First-principles data

DFT-HSE06 predicts that CoITe (space group C2/m, #12) has a calculated direct gap Eg,dir of 1.306 eV.
DFT-HSE06 predicts that a (11-20)-oriented Al2N4ScY surface (space group R3m, #160) (6.2 Å film) has a calculated direct gap Eg,dir of 2.508 eV.
optB86b-vdW gives AsNa2Tl (space group P2_1/m, #11) a calculated direct gap Eg,dir of 0.253 eV.
DFT-HSE06 predicts that the (11-20) surface of Ga3Al2P2Sb3 (space group R3m) (6.2 Å film) has a calculated direct gap Eg,dir of 0.810 eV.